First-principles data

compound; case; theory; nearest-neighbour distance from the molecule's H to surface Ti [Å]; height of the precursor Ru atom above the topmost heavy atom of the undisturbed layer [Å]; net QTAIM (Bader) charge of the adsorbed species [e]
clean TiN(100); "bis(ethylcyclopentadienyl)ruthenium adsorbed on a full inhibitor layer of diethyl sulfide (bound by Et2S → C2H5S* + C2H5*; 2.2 per nm²), slab cell with a surface area of 1.78 nm²"; r²SCAN+rVV10; 2.46; 2.1; -0.01